Simulation summary

HSE06 run on RbTlO in C2/m finished: computed minimum direct energy gap = 2.478 eV
HSEsol run on NaAgC2 in P4/mmm finished: isotropic shear modulus μ (Hill approximation) = 20.61 GPa, E_VRH = 53.07 GPa, ν_H = 0.287
PBEsol run on SrRuAlO6 in P312, (11-20) surface, 10.0 Å slab finished: electron work function = 6.3 eV
r²SCAN+D4 run on FrAg3S2 in P-3m1 finished: computed largest spacing between adjacent energy levels near the Fermi level = 2.381 eV, computed HOMO-LUMO gap = 2.381 eV